Crystal	Space group	Theory	Formation energy per atom [eV/atom]
Al<sub>3</sub>B<sub>6</sub>Cu<sub>8</sub>Ni<sub>12</sub>	#225	DFT (r2SCAN)	-0.20
InK<sub>3</sub>Pt	#164	DFT (r2SCAN)	-0.21